First-principles data

According to LDA, monoclinic Y₆Ge₂Te₃Se (#5) (remark: doubtful: it includes the strain energy of another functional's geometry) has an enthalpy of mixing ΔH_mix from the Immm end members Y₃GeTe₂ and Y₃GeSe₂ of 11.75 meV/atom.